Simulation summary

formula; case; theory; remark; result
otherwise clean Si(001)-2×1 with one Sn atom substituted at the nearest equivalent top-layer site that is not bonded to the site; reaction H* + H* → H2(g) (recombinative desorption) at the two atoms of one dimer (Si-H and Si-H), 2.36 nm² cell; rev-vdW-DF2//r²SCAN+rVV10; not checked against measurements; "reaction energy with products at infinite separation 1.77 eV; reaction energy, final state = products on the surface before desorption 1.70 eV; desorption energy of the gas-phase product 0.07 eV"
Si(100)-(2×1) slab fully F-capped at the dimers, one F per dimer atom; "etch step (*Si)2SiF2 → the surface without it + SiF2(g) (SiF2 leaving; once the site has reacted with 1 F2), 1.18 nm² cell"; rev-vdW-DF2//r²SCAN+rVV10; r2SCAN+rVV10 missed its lab check on desorption; "ΔE_rxn (to separated products) 2.65 eV; desorption energy of the volatile product 0.42 eV"